crystal; system; method; Si-Cl distance at the transition state (a bond that the reaction forms) [Å]; Cl-B distance at the transition state (a bond that the reaction breaks) [Å]; lower bound on the transition state's imaginary frequency [cm-1]
Si(100)-(2×1), with one Cl on each dimer atom; etch step (*Si)2(*SiCl)Si• + BCl3(g) → (*Si)2(*SiCl)SiCl + BCl2(g) (the dangling bond taking Cl from BCl3), 1.18 nm² cell; r2SCAN+rVV10; 2.15; 2.34; 208